First-principles data

Q: What does HISS give for a V_As defect in the vicinity of the interface between HfO$_{2}$ and the In-terminated (001) surface of InAs (8.1 Å into the InAs from interface 1, the upper cation-terminated (001) face of InAs against HfO2, at a site bonded to 4 In, Fermi level at the VBM of InAs, against grey As) (remark: one site in one model; includes a wider rearrangement of the stack; not converged with the cell's size; not checked against measurements)?
A: The formation energy of the defect with charge q = -3 is 6.77 eV.